Calculated properties

## gaseous Ge(OMe)4, name: tetramethoxygermane
ωB97M-V//ωB97X-D3(BJ) results
change in the cation's energy on relaxing from the neutral's geometry: -0.80 eV

## isolated F⁰–Y⁰ atom pair, lowest state found, head-on (180° c.m. scattering), c.m. energies
scalar-relativistic LDA results
remark: not checked against measurements
distance of closest approach (at 1 eV): 1.362 Å
distance of closest approach (at 3 eV): 1.326 Å
distance of closest approach (at 10 eV): 1.231 Å
distance of closest approach (at 30 eV): 1.073 Å
distance of closest approach (at 100 eV): 0.856 Å
distance of closest approach (at 300 eV): 0.659 Å

## amorphous In-Ga-Zn oxide (In:Ga:Zn = 5:1:6), O atom (bonded to 3 In and 1 Ga; to 2 In and 1 Ga without the defect; 2.97 Å from the defect) at an O vacancy holding two H (charge +2; as one H on metal and a hydroxyl; the missing O was bonded to 1 In, 1 Ga and 1 Zn; nearest metals Zn at 1.7 Å, Ga at 2.0 Å, In at 2.8 Å, Zn at 3.3 Å and Zn at 3.3 Å)
DFT-r2SCAN results
remark: such values missed their lab check; a learned potential made the glass
quadrupole coupling C_Q of ¹⁷O: -4.17 MHz
field-gradient asymmetry η: 0.67

## amorphous SiO2 with 4.1 OH per nm², Hf(NO3)4 adsorbed on a full inhibitor layer of acetic acid (bound by AcOH + OH* → C2H3O2* + H2O; 3.4 per nm²), less one molecule per cell,, 1.45 nm² cell
transition-state theory on optB88-vdW//r2SCAN+rVV10 results
remark: not checked against measurements; one patch of a glass that a learned potential made; the slab has a lower form; with estimated vibrations
Arrhenius activation energy of molecular desorption (250 °C): 1.48 eV
log10 of the rate constant of molecular desorption in s⁻¹ (150 °C): 2.3
log10 of the rate constant of molecular desorption in s⁻¹ (250 °C): 5.6
log10 of the rate constant of molecular desorption in s⁻¹ (350 °C): 7.9

## amorphous Ga-Zn oxide (Ga:Zn = 5:1), O atom (neighbours Ga at 1.88 Å (which has 4 O), Zn at 2.01 Å (4 O), Ga at 2.05 Å (6 O), Ga at 2.17 Å (4 O); 2.97 Å from the defect) at an O vacancy holding one H (charge 0; as H on metal; the missing O was bonded to 3 Ga and 1 Zn; nearest metals Ga at 1.6 Å, Ga at 1.9 Å, Ga at 2.3 Å, Zn at 2.7 Å and Ga at 3.4 Å)
HSE06 on r2SCAN geometries results
remark: not checked against measurements; a learned potential made the glass; this form is never the stable one in HSE06
isotropic ¹⁷O hyperfine coupling: -34.3 MHz
principal ¹⁷O hyperfine value (smallest in size): -26.9 MHz
principal ¹⁷O hyperfine value (middle in size): -27.0 MHz
principal ¹⁷O hyperfine value (largest in size): -49.0 MHz

## dication [AlCl(H2O)5]²⁺ in water, octahedral coordination, spin singlet
B3LYP-D4/C-PCM with no outer waters results
highest harmonic wavenumber: 3813 cm-1

## Ga vacancy plus added H near the amorphous Al2O3/amorphous InGaZnO4 interface, at a depth of 2.2 Å in amorphous InGaZnO4 from interface 1
HISS results
remark: one site in one model; a metastable level in HSE06; the glass itself may hold the carrier; the passivant doesn't stay bonded at the defect; includes a wider rearrangement of the stack; an unsure charge correction; its depth differs with its charge; the same calculation in HSE06 missed its lab check
transition level above valence band of amorphous InGaZnO4 (0/-1): 2.81 eV

## gaseous AlCl(NSi2H6), name: chloro(disilylamido)aluminium
ωB97M-V//ωB97X-D3(BJ) results
remark: not checked against measurements
adiabatic electron affinity: 2.32 eV

## transition structure for gas-phase silyl-group transfer between ScCl3 and Si2H6 to form Sc(SiH3)Cl2 and SiH3Cl, reaction path with 2S+1 = 1
ωB97X-D3(BJ) results
Sc-Cl distance (breaking bond): 2.45 Å
Sc-Cl Mayer bond order (breaking bond): 0.54
Si-Si distance (breaking bond): 2.67 Å
Si-Si Mayer bond order (breaking bond): 0.50
Sc-Si distance (forming bond): 2.59 Å
Sc-Si Mayer bond order (forming bond): 0.63

## [MoO(OH)3(H2O)](aq), trigonal bipyramidal, doublet
B3LYP-D4/C-PCM with 12 explicit outer waters results
mean bond length from Mo to oxo: 1.687 Å
mean bond length from Mo to hydroxide: 1.963 Å
mean bond length from Mo to water: 2.097 Å
mean number of hydrogen bonds donated to the outer waters: 5
mean number of hydrogen bonds accepted from the outer waters: 5.5

## gaseous Mg(NH2)2, name: diamidomagnesium
CCSD(T)//ωB97X-D3(BJ) results
remark: not checked against measurements
vertical ionization energy: 8.90 eV
adiabatic ionization energy: 8.57 eV
adiabatic electron affinity: 0.20 eV
anion vertical detachment energy: 0.74 eV

## amorphous InGaZnO4 quenched at 270 K/ps, In atom (neighbours O at 2.06, 2.09, 2.09, 2.18 and 2.51 Å; nearest metal Zn at 3.03 Å; 3.67 Å from the defect) at an O vacancy (charge +1; the missing O was bonded to 1 In and 2 Ga; nearest metals Ga at 1.5 Å, Ga at 1.7 Å, In at 2.4 Å, In at 3.4 Å and In at 3.7 Å)
DFT-r2SCAN results
remark: not checked against measurements; a learned potential made the glass; this method's Ga and In couplings were 30 to 70% too small in two measured radicals; the isotropic part lacks core polarization; this form is never the stable one in HSE06
isotropic ¹¹⁵In hyperfine coupling: 52.2 MHz
principal ¹¹⁵In hyperfine value (smallest in size): 51.6 MHz
principal ¹¹⁵In hyperfine value (middle in size): 52.0 MHz
principal ¹¹⁵In hyperfine value (largest in size): 53.1 MHz